We ran HSE06 on Au on Si's site in 3C-SiC in F-43m (3C polytype, charge -2, spin 1/2, about Cs symmetry, nucleus: C with 4 Si at 1.87 to 1.90 Å, 6.38 Å from the atom with the most spin, mean of 2 alike) and found that its principal ¹³C hyperfine coupling constant of smallest magnitude is 12.6 MHz, its ¹³C hyperfine principal value A_2 (intermediate in magnitude) is 12.6 MHz, its largest-magnitude principal component of the carbon-13 HFC tensor is 18.1 MHz and its part of the ¹³C hyperfine constant a_iso due to core-electron spin polarization is -1.72 MHz. We ran HSE06 on substitutional Hg in cubic diamond (carbon) (charge 0, spin 1, about C2v symmetry, nucleus: C with 4 C at 1.49 to 1.57 Å, 1.49 Å from the atom with the most spin, mean of 4 alike) and found that its principal ¹³C hyperfine coupling constant of smallest magnitude is -8.54 MHz, its ¹³C hyperfine principal value A_2 (intermediate in magnitude) is -10.1 MHz, its largest-magnitude principal component of the carbon-13 HFC tensor is -11.0 MHz and its part of the ¹³C hyperfine constant a_iso due to core-electron spin polarization is 0.70 MHz.